Calculations on the reaction [C4H9S]* + HfCpCl3 → Cl* + [C4H9S]Hf(C5H5)Cl2 (HfCpCl3 = trichloro(cyclopentadienyl)hafnium) at a full inhibitor layer of butanethiol (bound by BuSH → C4H9S* + ½ H2; 6.1 per nm²) on bare W(110) slab (1.48 nm² cell) with optB88-vdW//r²SCAN+rVV10 (remark: not checked against measurements; an inhibitor lifts off the surface, over an unknown barrier; includes a rearrangement of the surface; the top may be a constrained point on the way into the layer) yield a saddle-point energy relative to the isolated reactants of 2.17 eV. With r²SCAN+rVV10, we obtain for the reaction [C6H6N]* + HfCl4 → Cl* + [C6H6N]HfCl3 at a full inhibitor layer of aniline (bound by aniline + OH* → C6H6N* + H2O; 4.6 per nm²), less one molecule per cell, on hydroxylated monoclinic HfO2(-111) surface with 2.3 terminal and 2.3 bridging OH groups per nm² (1.31 nm² cell) (remark: not checked against measurements; from a constrained structure, not a true saddle; the top may be a constrained point on the way into the layer) a saddle-point energy relative to the isolated reactants of -0.25 eV and an activation energy E_a referenced to the adsorbed state of 0.43 eV. With optB88-vdW//r²SCAN+rVV10, we obtain for the reaction [C4H9S]* + Ru(dmpd)2 → dmpd* + [C4H9S]Ru(dmpd) (Ru(dmpd)2 = bis(2,4-dimethylpentadienyl)ruthenium) at a full inhibitor layer of butanethiol (bound by BuSH → C4H9S* + ½ H2; 6.1 per nm²), less one molecule per cell, on bare Cu(111) (1.48 nm² cell) (remark: not checked against measurements; an inhibitor lifts off the surface, over an unknown barrier; from a constrained structure, not a true saddle) a saddle-point energy relative to the isolated reactants of 3.85 eV and an activation energy E_a referenced to the adsorbed state of 4.67 eV. Calculations on the reaction Ru(tmm)(CO)3 → C7H5O3Ru* + H* (by C-H scission, on the surface's metal atoms; Ru(tmm)(CO)3 = tricarbonyl(trimethylenemethane)ruthenium) at a full inhibitor layer of (dimethylamino)trimethylsilane (bound by SiMe3(NMe2) → SiC3H9* + C2H6N*; 1.1 per nm²) on 0.25 ML O(hcp)/Ru(0001) in the (2×2) phase (1.76 nm² cell) with optB88-vdW//r²SCAN+rVV10 (remark: not checked against measurements; the inhibitors move aside, over an unknown barrier) yield a saddle-point energy relative to the isolated reactants of -0.63 eV, an activation energy E_a referenced to the adsorbed state of 0.74 eV and a transition-state energy difference between the inhibited and uninhibited surfaces (inhibited − uninhibited, each at its best site) of 0.73 eV. Calculations on the reaction [C4H10O3P]* + Mo(CO)6 → [C4H10O3P]Mo(CO)5* + CO at a full inhibitor layer of butylphosphonic acid (bound by BuPO3H2 → PC4H10O3* + ½ H2; 5.6 per nm²) on clean TiN(100) (1.78 nm² cell) with r²SCAN+rVV10 (remark: not checked against measurements; from a constrained structure, not a true saddle) yield a saddle-point energy relative to the isolated reactants of 7.01 eV and an activation energy E_a referenced to the adsorbed state of 7.32 eV.